Simulation summary

r²SCAN predicts that TlTiHF₆ (P1) has a distance to the next valence band of 1.50 eV. r²SCAN gives calcite CaCO₃ an elastic constant (C11) of 160 GPa, an elastic constant (C12) of 65.8 GPa, an elastic constant (C13) of 60.7 GPa, an elastic constant (C33) of 89.6 GPa, an elastic constant (C44) of 36.0 GPa and an elastic constant (C14) of 21.2 GPa. Measurements on it find a C11 of 146.26 GPa (calcite, single crystal, 298 K), a C12 of 53.9 GPa (calcite), a C13 of 51.1 GPa (calcite), a C33 of 84 GPa (calcite) and a C44 of 33.5 GPa (calcite). r2SCAN+rVV10 predicts that TlBaPS₄ (P2₁/m) has a bulk over shear modulus of 1.76, a longitudinal sound speed of 2.94 km/s, a transverse sound speed of 1.67 km/s, a mean sound speed of 1.85 km/s, a Debye temperature of 185 K and a minimum lattice thermal conductivity of 0.39 W/(m K). r2SCAN+rVV10 shifted to the HSE06 gap predicts that BiSbCl (C2/m) has a refractive index at long wavelengths of 3.72, an electronic permittivity of 13.9, a refractive index at 589 nm of 3.77, a birefringence at long wavelengths of 0.739, a birefringence at 589 nm of 0.522 and an onset of direct absorption at 1 per μm of 1.09 eV. r²SCAN gives LaAg6Al2 (P4/mmm) an electrons per atom (filled shells, La 5d) of 2.2, a band centre from the Fermi level (filled shells, La 5d) of -1.92 eV, an electrons per atom (filled shells, La 4f) of 0.1, a band centre from the Fermi level (filled shells, La 4f) of -1.65 eV, an electrons per atom (filled shells, Ag 4d) of 9.8 and a band centre from the Fermi level (filled shells, Ag 4d) of -4.94 eV. r²SCAN predicts that BaCaSn (P4/nmm) has an electrons per atom (filled shells, Ba 5p) of 6.0, a band centre from the valence band top (filled shells, Ba 5p) of -14.06 eV, an electrons per atom (filled shells, Sn 5s) of 1.7, a band centre from the valence band top (filled shells, Sn 5s) of -6.30 eV, an electrons per atom (filled shells, Sn 5p) of 4.5 and a band centre from the valence band top (filled shells, Sn 5p) of -0.84 eV. r2SCAN+rVV10 predicts that KSb₅S₈ (Pc) has a distance to the next valence band of 0.00 eV. r²SCAN predicts that SrCa₂MgPd (P4/mmm) has a colour CIELAB (L*) of 83, a colour CIELAB (a*) of -1, a colour CIELAB (b*) of 11 and a colour CIELAB (C*) of 11.